Computed values

Q: What does HSE06 hybrid DFT give for Sb_P (site 1 of 6) in Ga7P6As (space group Cm) (sublattice concentration 1/12)?
A: The calculated maximum gap around the Fermi energy is 2.015 eV and the calculated energy gap between occupied and unoccupied states is 2.015 eV.

Task: estimate the HSE06 hybrid DFT result for Rb12In11GeAs12 (space group Cm).
Answer: calculated maximum gap around the Fermi energy 0.446 eV and calculated energy gap between occupied and unoccupied states 0.000 eV

Measurements on undoped CdSe (α, P63mc) find a band gap of 1.74 eV (298 K).
Q: What does r2SCAN-L give for neutral V_Cd (site 3 of 3) in CdSe (space group R3m) (calculated in a cell of 24 atoms) (remark: doubtful: the moment doesn't fit the electron count, so bands are partly filled on this k-mesh)?
A: The calculated maximum gap around the Fermi energy is 0.936 eV and the calculated energy gap between occupied and unoccupied states is 0.000 eV.

Q: What does HSE06 hybrid DFT give for a neutral P-on-Cu antisite in UCu2P2O10 (space group C2/m) (30-atom cell) (remark: doubtful)?
A: The calculated maximum gap around the Fermi energy is 0.960 eV, the net μ_spin per cell is 0.000 μ_B and the maximum spin magnetic moment on a single atom is 1.059 μ_B.

Task: estimate the HSE06 hybrid DFT result for LiSeAsS (space group Pm).
Answer: calculated maximum gap around the Fermi energy 0.538 eV and calculated energy gap between occupied and unoccupied states 0.538 eV

Task: estimate the HSE06 hybrid DFT result for Te_At (22-fold site) in BaH2At (space group Cm) (sublattice concentration 1/8).
Answer: calculated maximum gap around the Fermi energy 2.956 eV and calculated energy gap between occupied and unoccupied states 0.000 eV

Q: What does HSE12 give for Zn3S2Se (space group Pm)?
A: The calculated maximum gap around the Fermi energy is 3.237 eV and the calculated energy gap between occupied and unoccupied states is 3.237 eV.

Q: What does DSH give for neutral V_Cd (site 4 of 5) in Cd5HgS4Se2 (space group P3m1) (calculated in a cell of 36 atoms) (remark: doubtful: the moment doesn't fit the electron count, so bands are partly filled on this k-mesh)?
A: The calculated maximum gap around the Fermi energy is 1.058 eV, the calculated energy gap between occupied and unoccupied states is 0.000 eV, the net μ_spin per cell is 1 μ_B and the maximum spin magnetic moment on a single atom is 0.395 μ_B.